DFT results

the aqueous equilibrium [Ga(C2H4NO2)(H2O)4]²⁺ + C2H4NO2⁻ ⇌ [Ga(C2H4NO2)2(H2O)2]⁺ + 2 H2O, ligand, in any protonation state: glycinate by LC-ωPBE-D3(BJ)/SMD//B3LYP-D4 with no outer waters (remark: the same calculation in ωB97M-V/SMD missed its lab check; the method's mean absolute error on like measurements is 8.8 log units) => log10 of the binding constant at 25 °C 21.3
the aqueous equilibrium [Co(H2O)6]²⁺ + CN⁻ ⇌ [Co(CN)(H2O)5]⁺ + H2O, ligand, in any protonation state: cyanide by LC-ωPBE-D3(BJ)/SMD//B3LYP-D4 with no outer waters (remark: the same calculation in ωB97M-V/SMD missed its lab check; the method's mean absolute error on like measurements is 8.8 log units) => log10 of the binding constant at 25 °C 12.0
[SnF3(H2O)3]+ + F- = [SnF4(H2O)2] + H2O (aqueous) by PBE0-D3(BJ)/SMD//B3LYP-D4 with 12 explicit outer waters (remark: the same calculation in ωB97M-V/SMD missed its lab check; the method's mean absolute error on like measurements is 2.2 log units) => log10 of the binding constant at 25 °C 5.0
aqueous equilibrium [Al(H2O)6]³⁺ + C6H6NO6³⁻ ⇌ [Al(C6H6NO6)(H2O)2] + 4 H2O, ligand, in any protonation state: nitrilotriacetate by ωB97M-V/SMD//B3LYP-D4 with 12 explicit outer waters (remark: this method missed its lab check; the method's mean absolute error on like measurements is 1.8 log units) => log10 of the binding constant at 25 °C 22.7, standard Gibbs energy of reaction at 25 °C -129.3 kJ/mol
the aqueous equilibrium [Fe(H2O)6]³⁺ + H2P2O7²⁻ ⇌ [Fe(H2P2O7)(H2O)4]⁺ + 2 H2O, ligand, in any protonation state: pyrophosphate by ωB97M-V/C-PCM//B3LYP-D4 with no outer waters (remark: the same calculation in ωB97M-V/SMD missed its lab check) => log10 of the binding constant at 25 °C 37.3
complexation reaction [Ru(H2O)6]³⁺ + C5H7NO4²⁻ = [Ru(C5H8NO4)(OH)(H2O)3]⁺ + 2 H2O in water, ligand, in any protonation state: L-glutamate by ωB97M-V/SMD//B3LYP-D4 with no outer waters (remark: this method missed its lab check; the method's mean absolute error on like measurements is 8.1 log units) => log10 of the binding constant at 25 °C 39.4, standard Gibbs energy of reaction at 25 °C -224.8 kJ/mol
binding of the C6H4N3⁻ anion to [Pd(H2O)4]²⁺ yielding [Pd(C6H4N3)(H2O)3]⁺ + H2O in water, ligand, in any protonation state: benzotriazole by DLPNO-CCSD(T)/CBS//B3LYP-D4 plus ωB97M-V/SMD solvation with no outer waters (remark: the same calculation in ωB97M-V/SMD missed its lab check; the method's mean absolute error on like measurements is 9.5 log units) => log10 of the binding constant at 25 °C 22.4
reaction of [Zn(H2O)6]²⁺ with C2H3N3 in water to give [Zn(C2H3N3)(H2O)5]²⁺ and H2O, ligand, in any protonation state: 1,2,4-triazole by r²SCAN-D4/SMD//B3LYP-D4 with 12 explicit outer waters (remark: the same calculation in ωB97M-V/SMD missed its lab check; the method's mean absolute error on like measurements is 1.9 log units) => log10 of the binding constant at 25 °C 3.0
[Cu(H2O)4]⁺(aq) + C7H5N2⁻(aq) ⇌ [Cu(C7H6N2)(OH)](aq) + 3 H2O, ligand, in any protonation state: benzimidazole by LC-ωPBE-D3(BJ)/SMD//B3LYP-D4 with no outer waters (remark: the same calculation in ωB97M-V/SMD missed its lab check; the method's mean absolute error on like measurements is 8.8 log units) => log10 of the binding constant at 25 °C 20.4
the aqueous equilibrium [GaCl2(H2O)4]⁺ + Cl⁻ ⇌ [GaCl3(H2O)] + 3 H2O by ωB97M-V/SMD//B3LYP-D4 with no outer waters (remark: this method missed its lab check; the method's mean absolute error on like measurements is 8.1 log units) => log10 of the binding constant at 25 °C 10.3, standard Gibbs energy of reaction at 25 °C -58.8 kJ/mol
CO3²⁻ binding to [Ru(H2O)6]³⁺ in water to give [Ru(HCO3)(OH)(H2O)4]⁺ with release of H2O, ligand, in any protonation state: carbonate by PBE0-D3(BJ)/SMD//B3LYP-D4 with no outer waters (remark: the same calculation in ωB97M-V/SMD missed its lab check; the method's mean absolute error on like measurements is 8.8 log units) => log10 of the binding constant at 25 °C 35.8
reaction [Cu(H2O)6]²⁺ + C7H3NO4²⁻ ⇌ [Cu(C7H3NO4)(H2O)2] + 4 H2O in aqueous solution, ligand, in any protonation state: dipicolinate by r²SCAN-D4/SMD//B3LYP-D4 with no outer waters (remark: the same calculation in ωB97M-V/SMD missed its lab check; the method's mean absolute error on like measurements is 8.8 log units) => log10 of the binding constant at 25 °C 28.3
aqueous equilibrium [NbF6]⁻ + F⁻ ⇌ [NbF7]²⁻ by ωB97M-V/C-PCM//B3LYP-D4 with no outer waters (remark: the same calculation in ωB97M-V/SMD missed its lab check) => log10 of the binding constant at 25 °C 6.7
the aqueous equilibrium [NbCl5(H2O)] + Cl⁻ ⇌ [NbCl6]⁻ + H2O by ωB97M-V/C-PCM//B3LYP-D4 with no outer waters (remark: the same calculation in ωB97M-V/SMD missed its lab check) => log10 of the binding constant at 25 °C 7.5
Cl⁻ binding to [Y(H2O)8]³⁺ in water to give [YCl(H2O)7]²⁺ and H2O by r²SCAN-D4/SMD//B3LYP-D4 with 12 explicit outer waters (remark: the same calculation in ωB97M-V/SMD missed its lab check; the method's mean absolute error on like measurements is 1.9 log units; a species may have a lower form) => log10 of the binding constant at 25 °C -1.2
the aqueous equilibrium [Al(H2O)6]³⁺ + C2H4O7P2⁴⁻ ⇌ [Al(C2H5O7P2)(OH)(H2O)3]⁻ + 2 H2O, ligand, in any protonation state: 1-hydroxyethane-1,1-diphosphonate by LC-ωPBE-D3(BJ)/SMD//B3LYP-D4 with no outer waters (remark: the same calculation in ωB97M-V/SMD missed its lab check; the method's mean absolute error on like measurements is 8.8 log units) => log10 of the binding constant at 25 °C 50.7
Cl⁻ binding to [Ir(H2O)6]³⁺ in water to give [IrCl(H2O)5]²⁺ and H2O by PBE0-D3(BJ)/SMD//B3LYP-D4 with no outer waters (remark: the same calculation in ωB97M-V/SMD missed its lab check; the method's mean absolute error on like measurements is 8.8 log units; a structure keeps a stray imaginary mode) => log10 of the binding constant at 25 °C 17.4
complexation reaction [TaF5(H2O)2] + F⁻ → [TaF6]⁻ + 2 H2O in water by ωB97M-V/SMD//B3LYP-D4 with no outer waters (remark: this method missed its lab check; the method's mean absolute error on like measurements is 8.1 log units) => log10 of the binding constant at 25 °C 29.8, standard Gibbs energy of reaction at 25 °C -170.3 kJ/mol
the aqueous equilibrium [Fe(H2O)6]³⁺ + C5H7O2⁻ ⇌ [Fe(C5H7O2)(H2O)4]²⁺ + 2 H2O, ligand, in any protonation state: acetylacetonate by PBE0-D3(BJ)/SMD//B3LYP-D4 with 12 explicit outer waters (remark: the same calculation in ωB97M-V/SMD missed its lab check; the method's mean absolute error on like measurements is 2.2 log units) => log10 of the binding constant at 25 °C 15.2
binding of the C2H2N3⁻ anion to [Ni(H2O)6]²⁺ yielding [Ni(C2H2N3)(H2O)5]⁺ + H2O in water, ligand, in any protonation state: 1,2,3-triazole by r²SCAN-D4/SMD//B3LYP-D4 with 12 explicit outer waters (remark: the same calculation in ωB97M-V/SMD missed its lab check; the method's mean absolute error on like measurements is 1.9 log units) => log10 of the binding constant at 25 °C 6.3
[Fe(H2O)6]³⁺ + CHO2⁻ ⇌ [Fe(CH2O2)(OH)(H2O)4]²⁺ + H2O in water, ligand, in any protonation state: formate by ωB97M-V/SMD//B3LYP-D4 with no outer waters (remark: this method missed its lab check; the method's mean absolute error on like measurements is 8.1 log units) => log10 of the binding constant at 25 °C 12.3, standard Gibbs energy of reaction at 25 °C -70.3 kJ/mol
[Co(H2O)6]³⁺ + C6H4N3⁻ ⇌ [Co(C6H4N3)(H2O)5]²⁺ + H2O in water, ligand, in any protonation state: benzotriazole by ωB97M-V/C-PCM//B3LYP-D4 with no outer waters (remark: the same calculation in ωB97M-V/SMD missed its lab check; a ligand is largely a radical, so the oxidation state is only formal) => log10 of the binding constant at 25 °C 37.2
binding of the C2H3N4⁻ anion to [Co(H2O)6]²⁺ yielding [Co(C2H3N4)(H2O)5]⁺ + H2O in water, ligand, in any protonation state: 3-amino-1,2,4-triazole by PBE0-D3(BJ)/SMD//B3LYP-D4 with 12 explicit outer waters (remark: the same calculation in ωB97M-V/SMD missed its lab check; the method's mean absolute error on like measurements is 2.2 log units) => log10 of the binding constant at 25 °C 8.2
reaction of [Mn(NH3)5(H2O)]²⁺ with NH3 in water to give [Mn(NH3)6]²⁺ and H2O by LC-ωPBE-D3(BJ)/SMD//B3LYP-D4 with no outer waters (remark: the same calculation in ωB97M-V/SMD missed its lab check; the method's mean absolute error on like measurements is 8.8 log units) => log10 of the binding constant at 25 °C 1.6